Calculated properties

Crystal, Space group, Case, Functional, Remark, Result
gas-phase dissociative electron attachment e⁻ + ZnMe(nPr) → Zn(nPr) + CH3⁻, -, -, CCSD(T)//ωB97X-D3(BJ), not checked against measurements, thermochemical threshold at 0 K 3.09 eV
Al2Me6 adsorbed on α-cristobalite SiO2(101) with 4.9 single silanols per nm², -, "adsorbed as the whole molecule, 0.61 per square nanometre", r2SCAN+rVV10, "partly dissociated, with a bond stretched by over 18%", shortest Al-O bond length between adsorbate and surface 1.96 Å; maximum adsorption-induced Al–C bond length change 2.937 Å
"Si(111), with one H on each top Si atom", -, "etch step (*Si)Si(OH)3 + H2O(g) + NH3(g) → *SiH + NH3(g) + Si(OH)4(g) (H2O breaking the last Si-Si back bond, with NH3 as the proton's relay; once the site has reacted with 2 H2O), 1.15 nm² cell", RPBE//r2SCAN+rVV10, not checked against measurements, total adsorption energy of the two co-adsorbed reactants (negative for exothermic adsorption) -0.50 eV
gas-phase dissociative electron attachment e⁻ + RhMeF2 → RhMeF⁻ + F, -, -, B2GP-PLYP-D3(BJ)//ωB97X-D3(BJ), not checked against measurements, thermochemical threshold at 0 K 1.89 eV
hydroxylated (-111) surface of monoclinic HfO2 with 2.3 terminal and 2.3 bridging OH groups per nm², -, "O atom (bonded to C, and to Hf of the surface) of intact adsorbed hexafluoroacetylacetone (enol), 0.76 nm⁻² coverage", r2SCAN on r2SCAN+rVV10 geometries, "at best metastable, as a reacted form is lower; a bond of the surface opens", "ground-state Bader charge of O -1.25 e; O Bader charge (core-hole state, incl. hole charge) -0.74 e; screening electrons gained by the adsorbate with the core hole (Bader count, which overstates charge transfer) 0.22"
clean Cu(111), -, "(dimethylamino)dimethyl(octyl)silane adsorbed, 1.48 nm² surface unit cell", r2SCAN+rVV10, crowded by its periodic images, "molecular adsorption energy, E(surface + molecule) − E(surface) − E(molecule) -1.82 eV"
MnP-type NiSi, Pnma, "Zr migration by the vacancy mechanism, path: the lowest for long-range travel along one line, on Ni's site, paired with a vacancy of Ni", DFT-r2SCAN, a rival form or path lies close; not checked against measurements, ΔVm (> 0 if the migration barrier rises under compression) 6.9 Å3; rate of change of the diffusion barrier with equibiaxial tensile strain in the (001) plane -185 meV/%; strain coefficient of the migration energy under uniaxial tension along [100] -172 meV/%
NiAl(110) (clean surface), -, "reaction Hf(NMe2)4 → C8H23HfN4* + H* (by C-H scission; Hf(NMe2)4 = tetrakis(dimethylamido)hafnium) at a full inhibitor layer of aniline (bound by aniline → C6H6N* + ½ H2; 4.3 per nm²), supercell area 0.92 nm², p_gas = 10 Pa", transition-state theory on r2SCAN+rVV10, "not checked against measurements; a higher saddle may lie on the way; an unconfirmed saddle; the inhibitors move aside, over an unknown barrier; with estimated vibrations", "Ea(from adsorbed state, 250 °C) in the Arrhenius rate law 2.94 eV; lg(A/s⁻¹) for the forward reaction of the adsorbed reactant, T = 250 °C 8.6; log10[k(250 °C)/s⁻¹] for the adsorbed precursor state reacting -19.7; log10 of the back-reaction rate constant in s⁻¹ at 250 °C -4.2; decadic logarithm of the reaction probability per incident molecule at 250 °C -32.5"